Simulation summary

When a single In adatom at a B step (with a triangular microfacet) of Ru(0001) is calculated with transition-state theory on RPBE with PBEsol's prefactor (remark: the same calculation in r2SCAN+rVV10 missed its lab check on barriers; only a scale, as the barrier is under 3 kT), the k_terrace per path for hopping (T = 25 °C) is 1.6e+11 s⁻¹, the k_terrace per path for hopping (T = 100 °C) is 2.5e+11 s⁻¹, the k_terrace per path for hopping (T = 250 °C) is 3.9e+11 s⁻¹ and the k_terrace per path for hopping (T = 400 °C) is 5.1e+11 s⁻¹.